Calculations on the protonolysis reaction IrF6(g) + N2H4(g) → Ir(NH2NH)F5(g) + HF(g) with ωB97X-D3(BJ) (remark: spin-contaminated) yield a r_Ir–N (new bond in product 1) of 1.94 angstrom, a Mayer bond order between the newly bonded Ir and N atoms in the first product of 0.98 and an Ir Hirshfeld charge (first product) of 0.65 e.
Calculations on LaRhIn2 (Cmcm) (r2SCAN structure, axes a < c < b) with r2SCAN yield a G/A (ballistic) across (001) of 0.403 ×10¹⁵ S/m², a G/A (ballistic) across (100) of 0.344 ×10¹⁵ S/m², a G/A (ballistic) across (010) of 0.343 ×10¹⁵ S/m², a G/A (ballistic) across (110) of 0.357 ×10¹⁵ S/m², a G/A (ballistic) across (101) of 0.365 ×10¹⁵ S/m² and a G/A (ballistic) across (011) of 0.401 ×10¹⁵ S/m².